Computed values

crystal; symmetry; theory; enthalpy of formation [eV per atom]
Ba2HfZrO6; #123; PBEsol; -3.40